DFT results

C<sub>8</sub>H<sub>8</sub>I<sub>4</sub> (No. 14) (under uniaxial strain of +2% in the [010] direction) was studied in rVV10, where its harmonic mean of the directional hole effective masses equals 1.347 m₀, its energy relative to the unstrained structure equals 0.261 meV atom⁻¹ and its uniaxial stress (tension positive) equals 0.275 GPa. K<sub>2</sub>AgAuS<sub>2</sub> (No. 12) was studied in DFT (r2SCAN), where its harmonic mean of the directional hole effective masses equals 0.982 m₀, its Hill shear modulus equals 10.30 GPa, its VRH Young's modulus equals 26.41 GPa, its ν<sub>VRH</sub> equals 0.282 and its longitudinal sound velocity v<sub>l</sub> (polycrystalline) equals 2.711 km s⁻¹. Within hybrid DFT (HSE06), IrBiS (P213) (-1.2% uniaxial strain along [001]) (remark: doubtful) is found to have a harmonic mean of the directional hole effective masses of 0.361 m₀. CuAgSb<sub>2</sub>O<sub>4</sub> (No. 31) was studied in DFT (PBEsol) (remark: doubtful: the gap is so narrow that the bands may be inverted), where its harmonic mean of the directional hole effective masses equals 3.092 m₀. Within DFT (PBEsol), Mg<sub>6</sub>Te<sub>5</sub>Se (No. 12) (remark: doubtful) is found to have a harmonic mean of the directional hole effective masses of 0.554 m₀. tetragonal AgInGeS4 (I-4, No. 82) was studied in TASK (remark: doubtful), where its harmonic mean of the directional hole effective masses equals 1.142 m₀. Zn<sub>2</sub>Cd<sub>2</sub>S<sub>2</sub>SeTe (No. 40) was studied in DFT (PBEsol) (remark: doubtful: the gap is so narrow that the bands may be inverted), where its harmonic mean of the directional hole effective masses equals 0.181 m₀. La<sub>2</sub>Zr<sub>2</sub>O<sub>7</sub> (No. 4) was studied in DFT (PBEsol) (remark: doubtful), where its harmonic mean of the directional hole effective masses equals 4.086 m₀. Within BEEF-vdW, B<sub>6</sub>P<sub>5</sub>As (No. 8) is found to have a harmonic mean of the directional hole effective masses of 0.287 m₀. Within r²SCAN+D3(BJ), Hf<sub>3</sub>TiS<sub>2</sub>Se<sub>6</sub> (No. 12) is found to have a harmonic mean of the directional hole effective masses of 0.250 m₀. Within DFT (r2SCAN), Cu<sub>2</sub>ZnSiS<sub>4</sub> (No. 31) (uniaxial [010] strain of +4.5%, laterally clamped) is found to have a harmonic mean of the directional hole effective masses of 0.908 m₀, an energy relative to the unstrained structure of 13.88 meV atom⁻¹ and a uniaxial stress (tension positive) of 5.486 GPa. LiTaI<sub>6</sub> (No. 12) was studied in DFT-LDA, where its harmonic mean of the directional hole effective masses equals 0.787 m₀.